Computed values

| crystal | symmetry | case | theory | result |
|---|---|---|---|---|
| ScPb2SbO6 | P4/mmm | P4/mmm order with 33% unlike pairs | r2SCAN | mass density 8.424 g/cc; average nearest-neighbor distance ⟨d_NN⟩ 2.136 Å |
| CdZn3S2Se2 | P3m1 | - | PBE | mass density 4.740 g/cc; average nearest-neighbor distance ⟨d_NN⟩ 2.441 Å; lattice constant a 4.015 Å; c 13.32 Å; mean distance d_avg of the 4 nearest atoms from the Cd site 2.589 Å |
| GaAl3N2As2 | R3m | - | PBEsol | mass density 4.283 g/cc; average nearest-neighbor distance ⟨d_NN⟩ 2.068 Å; lattice constant a 3.493 Å; c 36.16 Å; mean distance d_avg of the 4 nearest atoms from the N site 2.034 Å |
| Pb5C3Ge2 | R3m | - | PBEsol | mass density 8.916 g/cc; average nearest-neighbor distance ⟨d_NN⟩ 2.457 Å; lattice constant a 3.693 Å; c 57.59 Å; average distance from the Pb site to its first coordination shell 2.797 Å |
| BiBrSn | #156 | - | r2SCAN+D3(BJ) | mass density 6.659 g/cc; average nearest-neighbor distance ⟨d_NN⟩ 3.042 Å; lattice constant a 4.473 Å; c 5.865 Å; mean distance d_avg of the 3 nearest atoms from the Bi site 2.902 Å |
| AlAsIrPt | #31 | - | PBE | mass density 12.57 g/cc; average nearest-neighbor distance ⟨d_NN⟩ 2.533 Å; lattice constant a 3.716 Å; b 5.579 Å; c 6.233 Å; mean distance d_avg of the 10 nearest atoms from the Ir site 2.733 Å |
| ReSeTe | #187 | - | PBE+D3(BJ) | mass density 10.04 g/cc; average nearest-neighbor distance ⟨d_NN⟩ 2.612 Å; lattice constant a 3.405 Å; c 12.95 Å; mean distance d_avg of the 6 nearest atoms from the Re site 2.612 Å |
| In2NSb | R3m | - | PBEsol | mass density 6.455 g/cc; average nearest-neighbor distance ⟨d_NN⟩ 2.343 Å; lattice constant a 3.881 Å; c 21.62 Å; mean distance d_avg of the 4 nearest atoms from the N site 2.260 Å |